| Formula | Method | Remark | Shortest Si-Si distance [Å] |
|---|---|---|---|
| Σ59 (553)[1-10] symmetric tilt grain boundary in diamond-cubic Si | r²SCAN | may depend on the cell's size | 2.29 |